DFT results

| crystal | space group | case | method | result |
|---|---|---|---|---|
| monoclinic hafnium oxide | - | Vac_O–Vac_O pair, O sites with 4 Hf ligands, mean bond length 2.20 Å, and 3 Hf ligands, mean bond length 2.08 Å, net spin moment 1 μB when the charge is +1 and 0 μB when it is 0 | HSE06 hybrid DFT | mass-weighted displacement ΔQ between the charge states (+1/0) 3.01 amu^½ Å; largest displacement of an atom between the charge states (+1/0) 0.15 Å |
| cubic magnesium oxide | Fm-3m, No. 225 | Nb_Mg, spin magnetic moments of 1 and 2 μB in charge states +2 and +1, respectively | r2SCAN meta-GGA | mass-weighted displacement ΔQ between the charge states (+2/+1) 1.06 amu^½ Å; largest displacement of an atom between the charge states (+2/+1) 0.11 Å |